First-principles data

Sn$_{4}$Ag$_{4}$Ca$_{3}$Ba (C2, No. 5) was studied in BLYP (remark: doubtful: it includes the strain energy of another functional's geometry), where its alloy formation enthalpy from the Imm2 parent compounds BaAgSn and CaAgSn equals 15.44 meV/atom.